## Mg2In3GaO8 in R-3m, #166, Pb-on-In substitution, 1 in every 12 substituted
DFT (LDA) results
remark: doubtful
net spin magnetization integrated over the cell: 0.481 μ_B
maximum local spin moment: 0.105 μ_B

## Cu3AsS4 in P-43m, #215, Ta-on-As substitution, 1 in every 4 substituted
TPSS results
remark: doubtful: the average over energy may be far from the value at the Fermi level itself, and can even change the other way
density of electronic states g(E) within roughly 0.4 eV on either side of the Fermi level: 0.366 states/eV per atom